DFT results

Ca2NbO6Sc in R-3, on the lattice of Sr2ScNbO6; DFT-HSE06; lowest zone-centre optic mode frequency (negative when imaginary): -67.35 cm-1